DFT results

Calculations on Si substituting for Ga in Al3GaSb2As2 [Fmm2] (1 in 4) with GGA-PBE (remark: doubtful) yield a substitution energy of 1.23 eV. Calculations on As substituting for S in Hg3S2Te [C2] (1 in 8) with PET-OMAD-S+D3(BJ) (machine-learned potential) yield a substitution energy of 1.14 eV. Calculations on a Zn atom occupying a Zr lattice site in ZrHg3 [No. 221] (substituted fraction x = 1/8) with GGA-PBEsol yield a substitution energy of 1.56 eV. With revPBE, we obtain for a Sb atom occupying a S lattice site (site 1 of 3) in ZnS [No. 160] (substituted fraction x = 1/12) (remark: doubtful: it includes the strain energy of another functional's geometry) a substitution energy of 2.90 eV. Calculations on a Ru atom occupying a Ta lattice site (site 4 of 4) in Ta5NbN6 [No. 8] (substituted fraction x = 1/10) with GGA-PBEsol yield a substitution energy of 4.54 eV. Calculations on a Sb atom occupying a Ta lattice site in TaWS3Te [No. 156] (substituted fraction x = 1/4) with rev-vdW-DF2 yield a substitution energy of 4.22 eV. With MACE-MPA-0 (machine-learned potential), we obtain for W substituting for Sn in SnReS3Se [P3m1] (1 in 4) (remark: doubtful: it includes the strain energy of another functional's geometry) a substitution energy of -1.16 eV. With r²SCAN, we obtain for a N atom occupying an O lattice site (next to 1 Ir) in Ba2IrO4 [No. 139] (substituted fraction x = 1/20) a substitution energy of 4.18 eV. Calculations on a Hf atom occupying a Sc lattice site in ScTaB4 [No. 47] (substituted fraction x = 1/4) with RPBE (remark: doubtful: it includes the strain energy of another functional's geometry) yield a substitution energy of 0.15 eV. Calculations on C substituting for N (site 6 of 6) in In2Ga3AlN6 [P3m1] (1 in 24) with r²SCAN yield a substitution energy of 3.46 eV. Calculations on a Cl atom occupying a S lattice site in Cd2SSe [No. 156] (substituted fraction x = 1/9) with GGA-PBEsol (remark: doubtful: it includes the strain energy of another functional's geometry) yield a substitution energy of 0.49 eV. Calculations on an In atom occupying a Hf lattice site in HfVO4 [No. 65] (substituted fraction x = 1/4) with GGA-PBE (remark: doubtful: it includes the strain energy of another functional's geometry) yield a substitution energy of 5.76 eV. With LDA, we obtain for a F atom occupying an O lattice site (3-fold site) in Mg2C2O3Se3 [No. 5] (substituted fraction x = 1/9) (remark: doubtful: it includes the strain energy of another functional's geometry) a substitution energy of 1.87 eV. With GGA-PBEsol, we obtain for Si substituting for Ge in A15 V3Ge [Pm-3n] (1 in 8) a substitution energy of -0.54 eV. With MACE-MPA-0+D3(BJ) (machine-learned potential), we obtain for an As atom occupying a Se lattice site (site 3 of 7) in Mo4SSe7 [No. 156] (substituted fraction x = 1/21) a substitution energy of 1.27 eV. With PET-MAD-S 1.6 (machine-learned potential), we obtain for an As atom occupying a Si lattice site (site 1 of 3) in SnGe6Si3 [No. 8] (substituted fraction x = 1/9) a substitution energy of 0.36 eV. With GGA-PBEsol, we obtain for a Nb atom occupying a Ti lattice site in ZrTiO4 [No. 119] (-1% biaxial strain in the (001) plane, 1/5 doping) (remark: doubtful) a substitution energy of 1.46 eV. Calculations on As substituting for S (site 1 of 3) in Mo4S3Te5 [Pm] (1 in 6) with r2SCAN+rVV10 (remark: doubtful: it includes the strain energy of another functional's geometry) yield a substitution energy of 1.80 eV. Calculations on Hf substituting for Zr in ZrN [I4/mmm] (under -0.75% of biaxial strain in the (001) plane, 1 in 16) with PET-OMat-S (machine-learned potential) yield a substitution energy of -0.05 eV. With r2SCAN+rVV10, we obtain for a Cd atom occupying a Zn lattice site in C15 ZrZn2 [No. 227] (substituted fraction x = 1/16) a substitution energy of 0.61 eV. Calculations on a Ga atom occupying an Al lattice site (site 2 of 2) in In3Al2PAs4 [No. 8] (substituted fraction x = 1/6) with PET-OMat-S (machine-learned potential) yield a substitution energy of 0.30 eV. With GGA-PBE, we obtain for a Hg atom occupying a Ga lattice site in Li2IrGa [No. 216] (substituted fraction x = 1/8) (remark: doubtful: it includes the strain energy of another functional's geometry) a substitution energy of 1.40 eV. With PET-MAD-S 1.6 (machine-learned potential), we obtain for an In atom occupying a Mg lattice site in eta-MgZn2 [No. 194] (substituted fraction x = 1/12) a substitution energy of 0.72 eV. With GGA-PBEsol, we obtain for Ni substituting for Au in AuAg3 [P63/mmc] (1 in 6) (remark: doubtful) a substitution energy of 1.02 eV. Calculations on a Bi atom occupying a Te lattice site in Sn2S2SeTe [No. 156] ((0001) biaxial strain ε∥ = -0.75% (ordered-cell indexing), 1 of 4 sublattice sites) with PET-OMat-S (machine-learned potential) (remark: doubtful: it includes the strain energy of another functional's geometry) yield a substitution energy of -0.11 eV. Calculations on a Na atom occupying a Sr lattice site in Sr2TiRuO6 [No. 123] (substituted fraction x = 1/8) with PET-MAD-S 1.6 (machine-learned potential) yield a substitution energy of 3.62 eV. Calculations on a Bi atom occupying a Te lattice site (site 4 of 4) in SnGe4STe4 [No. 8] (substituted fraction x = 1/12) with PET-OMAD-S (machine-learned potential) (remark: doubtful: it includes the strain energy of another functional's geometry) yield a substitution energy of 0.78 eV. With PET-MAD-S 1.6 (machine-learned potential), we obtain for a Ge atom occupying a P lattice site in Ga3NPAs [No. 156] (substituted fraction x = 1/4) a substitution energy of 1.93 eV. With vdW-DF-cx, we obtain for Fe substituting for W in WMoS2Te2 [P3m1] (1 in 4) (remark: doubtful: it includes the strain energy of another functional's geometry) a substitution energy of 1.40 eV. With PET-OMat-S (machine-learned potential), we obtain for an In atom occupying a Ga lattice site (site 3 of 5) in Ga5AlAs6 [No. 156] (substituted fraction x = 1/20) a substitution energy of 0.38 eV. Calculations on I substituting for Te in InGaSeTe [R3m] (1 in 7) with PBE+D3(BJ) yield a substitution energy of 0.62 eV. Calculations on an As atom occupying a Se lattice site in Sn2S3Se [No. 46] (substituted fraction x = 1/4) with GGA-PBEsol (remark: doubtful) yield a substitution energy of 1.62 eV.